monoclinic Mg(SO₃F)₂·2H₂O (P2₁/c, monoclinic) by DD-r2SCANH → calculated energy band gap 11.35 eV
monoclinic Ga5 O6 (P2/m, monoclinic) by DFT (r2SCAN) → formation energy from the elements -1.78 eV atom⁻¹
rhombohedral Hf3 Os5 Sn1 Zr1 (R-3m, rhombohedral) by DFT (r2SCAN) → G 129 GPa, Young's modulus E 327 GPa
cubic Mg3 Ni1 S4 (Pm-3m, cubic) by r2SCAN+rVV10 → density 3.25 g/cm³, energy relative to competing phases 51 meV/atom, crystal binding energy relative to isolated atoms 4.18 eV atom⁻¹
hexagonal B6 Ce1 Ti2 (P6/mmm, hexagonal) by DFT-PBE → density 5.70 g/cm³, energy relative to competing phases 10 meV/atom, crystal binding energy relative to isolated atoms 6.70 eV atom⁻¹, DOS at E_F 0.37 per eV per atom
NaFe(PO4)(OH) (P-1) by r2SCAN+U → largest site-resolved magnetic moment 4.04 μB, μ_0M_s 0.00 T, energy change from FM to the most stable non-FM ordering -65 meV per magnetic atom
MgV2O6 (C2/m) by DFT (r2SCAN) → density 1.60 g/cm³, energy relative to competing phases 47 meV/atom, crystal binding energy relative to isolated atoms 5.74 eV atom⁻¹
rhombohedral Br6 Na3 W1 (R-3, rhombohedral) by hybrid DFT (HSE06) → calculated E_g (direct) 3.12 eV
trigonal O6 U1 Y2 (P-3m1, trigonal) by DFT (r2SCAN) → net spin moment 0.00 μ_B/atom
Sr2RhH5 (I4mm) by DFT (r2SCAN) → density 4.27 g/cm³, energy relative to competing phases -15 meV/atom, crystal binding energy relative to isolated atoms 3.26 eV atom⁻¹; vs measured: Sr2RhH5 (fluorite-type metal lattice, Fm-3m): density 4.2 g/cm³
orthorhombic F6 Mo1 Rb1 V1 (Pmmm, orthorhombic) by r2SCAN+U+rVV10 → volume 15.8 A^3/atom
hexagonal Ca1 Ni2 Zn3 (P6/mmm, hexagonal) by DFT (r2SCAN) → net spin moment 0.00 μ_B/atom